Simulation summary

| Formula | System | Functional | Remark | Result |
|---|---|---|---|---|
| gaseous Hf(OiPr)4 | name: tetraisopropoxohafnium | G0W0@ωB97X-D3(BJ)//ωB97X-D3(BJ) | not checked against measurements | E_B of occupied level 7 (numbered from the HOMO, degenerate levels grouped) 13.5 eV; E_B of occupied level 8 (numbered from the HOMO, degenerate levels grouped) 13.7 eV; E_B of occupied level 9 (numbered from the HOMO, degenerate levels grouped) 14.6 eV; E_B of occupied level 10 (numbered from the HOMO, degenerate levels grouped) 15.3 eV; E_B of occupied level 11 (numbered from the HOMO, degenerate levels grouped) 16.1 eV; E_B of occupied level 12 (numbered from the HOMO, degenerate levels grouped) 19.0 eV |
| gaseous Ni(O)H | name: hydridooxonickel | G0W0@ωB97X-D3(BJ)//ωB97X-D3(BJ) | not checked against measurements; a ground state's spin is unsure | E_B of occupied level 7 (numbered from the HOMO, degenerate levels grouped) 12.5 eV; E_B of occupied level 8 (numbered from the HOMO, degenerate levels grouped) 12.6 eV; E_B of occupied level 9 (numbered from the HOMO, degenerate levels grouped) 13.0 eV; E_B of occupied level 10 (numbered from the HOMO, degenerate levels grouped) 13.5 eV; E_B of occupied level 11 (numbered from the HOMO, degenerate levels grouped) 13.8 eV; E_B of occupied level 12 (numbered from the HOMO, degenerate levels grouped) 15.1 eV |
| gaseous CuCl(py) | name: chloro(pyridine)copper | G0W0@ωB97X-D3(BJ)//ωB97X-D3(BJ) | not checked against measurements | E_B of occupied level 7 (numbered from the HOMO, degenerate levels grouped) 10.9 eV; E_B of occupied level 8 (numbered from the HOMO, degenerate levels grouped) 11.9 eV; E_B of occupied level 9 (numbered from the HOMO, degenerate levels grouped) 13.0 eV; E_B of occupied level 10 (numbered from the HOMO, degenerate levels grouped) 14.3 eV; E_B of occupied level 11 (numbered from the HOMO, degenerate levels grouped) 15.1 eV; E_B of occupied level 12 (numbered from the HOMO, degenerate levels grouped) 15.7 eV |
| gaseous Mo(NtBu)2(NMe2) | name: bis(tert-butylimido)(dimethylamido)molybdenum | G0W0@ωB97X-D3(BJ)//ωB97X-D3(BJ) | not checked against measurements | E_B of occupied level 7 (numbered from the HOMO, degenerate levels grouped) 11.8 eV; E_B of occupied level 8 (numbered from the HOMO, degenerate levels grouped) 12.0 eV; E_B of occupied level 9 (numbered from the HOMO, degenerate levels grouped) 12.2 eV; E_B of occupied level 10 (numbered from the HOMO, degenerate levels grouped) 12.6 eV; E_B of occupied level 11 (numbered from the HOMO, degenerate levels grouped) 12.9 eV; E_B of occupied level 12 (numbered from the HOMO, degenerate levels grouped) 13.1 eV |
| gaseous Ti(OMe)3 | name: trimethoxotitanium | G0W0@ωB97X-D3(BJ)//ωB97X-D3(BJ) | not checked against measurements | E_B of occupied level 7 (numbered from the HOMO, degenerate levels grouped) 15.5 eV; E_B of occupied level 8 (numbered from the HOMO, degenerate levels grouped) 21.8 eV; E_B of occupied level 9 (numbered from the HOMO, degenerate levels grouped) 30.0 eV |
| gaseous AuCl(NH3) | name: amminechlorogold | G0W0@ωB97X-D3(BJ)//ωB97X-D3(BJ) | not checked against measurements | E_B of occupied level 7 (numbered from the HOMO, degenerate levels grouped) 19.2 eV; E_B of occupied level 8 (numbered from the HOMO, degenerate levels grouped) 22.9 eV; E_B of occupied level 9 (numbered from the HOMO, degenerate levels grouped) 30.4 eV |
| gaseous Ti(OEt)2 | name: diethoxotitanium | G0W0@ωB97X-D3(BJ)//ωB97X-D3(BJ) | not checked against measurements | E_B of occupied level 7 (numbered from the HOMO, degenerate levels grouped) 13.5 eV; E_B of occupied level 8 (numbered from the HOMO, degenerate levels grouped) 14.0 eV; E_B of occupied level 9 (numbered from the HOMO, degenerate levels grouped) 14.3 eV; E_B of occupied level 10 (numbered from the HOMO, degenerate levels grouped) 15.2 eV; E_B of occupied level 11 (numbered from the HOMO, degenerate levels grouped) 15.9 eV; E_B of occupied level 12 (numbered from the HOMO, degenerate levels grouped) 15.9 eV |
| gaseous Zr(OMe)4(NHMe2) | name: (dimethylamine)tetramethoxozirconium | G0W0@ωB97X-D3(BJ)//ωB97X-D3(BJ) | not checked against measurements | E_B of occupied level 7 (numbered from the HOMO, degenerate levels grouped) 14.3 eV; E_B of occupied level 8 (numbered from the HOMO, degenerate levels grouped) 14.7 eV; E_B of occupied level 9 (numbered from the HOMO, degenerate levels grouped) 14.9 eV; E_B of occupied level 10 (numbered from the HOMO, degenerate levels grouped) 14.9 eV; E_B of occupied level 11 (numbered from the HOMO, degenerate levels grouped) 15.2 eV; E_B of occupied level 12 (numbered from the HOMO, degenerate levels grouped) 15.5 eV |
| gaseous SiClI | name: chloroiodosilylene | G0W0@ωB97X-D3(BJ)//ωB97X-D3(BJ) | - | E_B of occupied level 7 (numbered from the HOMO, degenerate levels grouped) 16.5 eV |
| gaseous W(CO)5 | name: pentacarbonyltungsten | G0W0@ωB97X-D3(BJ)//ωB97X-D3(BJ) | not checked against measurements | E_B of occupied level 7 (numbered from the HOMO, degenerate levels grouped) 16.0 eV; E_B of occupied level 8 (numbered from the HOMO, degenerate levels grouped) 16.6 eV; E_B of occupied level 9 (numbered from the HOMO, degenerate levels grouped) 18.2 eV; E_B of occupied level 10 (numbered from the HOMO, degenerate levels grouped) 18.9 eV; E_B of occupied level 11 (numbered from the HOMO, degenerate levels grouped) 19.4 eV; E_B of occupied level 12 (numbered from the HOMO, degenerate levels grouped) 33.7 eV |
| gaseous ZrCl4(PMe3) | name: tetrachloro(trimethylphosphine)zirconium | G0W0@ωB97X-D3(BJ)//ωB97X-D3(BJ) | not checked against measurements | E_B of occupied level 7 (numbered from the HOMO, degenerate levels grouped) 12.8 eV; E_B of occupied level 8 (numbered from the HOMO, degenerate levels grouped) 12.9 eV; E_B of occupied level 9 (numbered from the HOMO, degenerate levels grouped) 13.2 eV; E_B of occupied level 10 (numbered from the HOMO, degenerate levels grouped) 14.5 eV; E_B of occupied level 11 (numbered from the HOMO, degenerate levels grouped) 15.0 eV; E_B of occupied level 12 (numbered from the HOMO, degenerate levels grouped) 15.7 eV |
| gaseous PbBr | name: lead monobromide | G0W0@ωB97X-D3(BJ)//ωB97X-D3(BJ) | not checked against measurements | E_B of occupied level 7 (numbered from the HOMO, degenerate levels grouped) 23.1 eV |
| gaseous CoCp(NH3) | name: ammine(cyclopentadienyl)cobalt | G0W0@ωB97X-D3(BJ)//ωB97X-D3(BJ) | not checked against measurements | E_B of occupied level 7 (numbered from the HOMO, degenerate levels grouped) 9.2 eV; E_B of occupied level 8 (numbered from the HOMO, degenerate levels grouped) 12.1 eV; E_B of occupied level 9 (numbered from the HOMO, degenerate levels grouped) 12.2 eV; E_B of occupied level 10 (numbered from the HOMO, degenerate levels grouped) 12.8 eV; E_B of occupied level 11 (numbered from the HOMO, degenerate levels grouped) 12.8 eV; E_B of occupied level 12 (numbered from the HOMO, degenerate levels grouped) 13.7 eV |
| gaseous Mo(OH)4 | name: tetrahydroxomolybdenum | G0W0@ωB97X-D3(BJ)//ωB97X-D3(BJ) | not checked against measurements | E_B of occupied level 7 (numbered from the HOMO, degenerate levels grouped) 13.1 eV; E_B of occupied level 8 (numbered from the HOMO, degenerate levels grouped) 13.3 eV; E_B of occupied level 9 (numbered from the HOMO, degenerate levels grouped) 13.7 eV; E_B of occupied level 10 (numbered from the HOMO, degenerate levels grouped) 16.1 eV; E_B of occupied level 11 (numbered from the HOMO, degenerate levels grouped) 16.8 eV; E_B of occupied level 12 (numbered from the HOMO, degenerate levels grouped) 17.1 eV |
| gaseous MoCp(CO)3 | name: tricarbonyl(cyclopentadienyl)molybdenum | G0W0@ωB97X-D3(BJ)//ωB97X-D3(BJ) | not checked against measurements | E_B of occupied level 7 (numbered from the HOMO, degenerate levels grouped) 14.1 eV; E_B of occupied level 8 (numbered from the HOMO, degenerate levels grouped) 14.5 eV; E_B of occupied level 9 (numbered from the HOMO, degenerate levels grouped) 14.7 eV; E_B of occupied level 10 (numbered from the HOMO, degenerate levels grouped) 15.1 eV; E_B of occupied level 11 (numbered from the HOMO, degenerate levels grouped) 15.4 eV; E_B of occupied level 12 (numbered from the HOMO, degenerate levels grouped) 15.6 eV |
| gaseous InH(NEt2) | name: (diethylamido)hydridoindium | G0W0@ωB97X-D3(BJ)//ωB97X-D3(BJ) | not checked against measurements | E_B of occupied level 7 (numbered from the HOMO, degenerate levels grouped) 12.4 eV; E_B of occupied level 8 (numbered from the HOMO, degenerate levels grouped) 12.9 eV; E_B of occupied level 9 (numbered from the HOMO, degenerate levels grouped) 13.4 eV; E_B of occupied level 10 (numbered from the HOMO, degenerate levels grouped) 13.8 eV; E_B of occupied level 11 (numbered from the HOMO, degenerate levels grouped) 14.2 eV; E_B of occupied level 12 (numbered from the HOMO, degenerate levels grouped) 15.5 eV |